When the (001) face of Ag₄TeO₅ (I4/m, tetragonal) (7.8 Å film) is calculated with r²SCAN, the computed electronic band gap is 0.53 eV.

When Ge (P43212) is calculated with DFT-LDA, the computed electronic band gap is 0.31 eV.

When GeSc₂Te₄ (I4̄m2, tetragonal) is calculated with HSE, the computed electronic band gap is 0.81 eV.

We ran HSE on the (100) face of ZnNbTi₂ (I4/mmm, tetragonal) (3.9 Å film) and found that its computed electronic band gap is 0.00 eV.

When a film, in (110) orientation, of ZrO₂ (about 7 Å thick, with Sn for the outermost Zr) is calculated with GGA-PBEsol, the computed electronic band gap is 2.64 eV.

When Hf2TiTe6 (C2/m) is calculated with rVV10, the computed electronic band gap is 0.00 eV.

We ran r²SCAN+SOC on the (101̄0) face of Cu₂IrMg₃ (P3̄m1, trigonal) (3.8 Å film) and found that its computed electronic band gap is 0.00 eV.

We ran r²SCAN+D4 on the (010) face of KAsF₆ (C2/m, monoclinic) (7.7 Å film) and found that its computed electronic band gap is 6.78 eV.

We ran HISS+SOC on the (001) surface of AgS2 (Pa-3) (9.2 Å film) and found that its computed electronic band gap is 0.00 eV.

We ran HSE on the (110) face of In₄MgCa₃ (P4/mmm, tetragonal) (5.3 Å film) and found that its computed electronic band gap is 0.00 eV.

We ran HSE on the (001) face of Au₈PdMg₂ (C2/m, monoclinic) (6.2 Å film) and found that its computed electronic band gap is 0.00 eV.

We ran HSE on Pt₃NiCo₂Cr₂ (Fmmm, orthorhombic) (remark: doubtful: the cell isn't fully relaxed) and found that its computed electronic band gap is 0.00 eV.

When a (110) film of B4CO4 (about 12 Å thick (on the ordered crystal's own axes)) is calculated with HISS, the computed electronic band gap is 6.57 eV.

We ran HSE03 on ordered Cu₂ZnSn₀.₅Ge₀.₅Se₀.₅S₁.₅Te₂ (Cm, monoclinic) and found that its computed electronic band gap is 0.18 eV.

We ran HSE on the (010) face of ZnSiO₃ (Pnc2, orthorhombic) (3.6 Å film) and found that its computed electronic band gap is 4.06 eV.

We ran r²SCAN on the (010) face of Al₅Cu₂AgCo₂ (Cm, monoclinic) (8.0 Å film) and found that its computed electronic band gap is 0.00 eV.

When Sr₂BaTe₃ (C2/c, monoclinic) is calculated with HSE, the computed electronic band gap is 2.41 eV.

We ran r²SCAN on the (100) face of NbLaNaKO₅ (P4/nmm, tetragonal) (11.5 Å film) and found that its computed electronic band gap is 3.52 eV.

We ran HSE on the (101) face of PdRh₂La₂ (P4/mbm, tetragonal) (5.1 Å film) and found that its computed electronic band gap is 0.00 eV.

We ran r²SCAN+SOC on the (001) face of Sn₆Rh₄La (I4̄2m, tetragonal) (14.4 Å film) and found that its computed electronic band gap is 0.00 eV.

When RuIr2Co2 (R-3m) is calculated with PBEsol+DMFT, the computed electronic band gap is 0.00 eV.

When Al₃Zr₂Sc (Imma, orthorhombic) is calculated with GGA-PBEsol, the computed electronic band gap is 0.00 eV.

We ran vdW-DF on the (100) face of Ag₈Au (I4/mmm, tetragonal) (8.6 Å film) and found that its computed electronic band gap is 0.00 eV.

We ran r²SCAN on the (001) surface of SrPtIn (P213) (3.5 Å film) and found that its computed electronic band gap is 0.00 eV.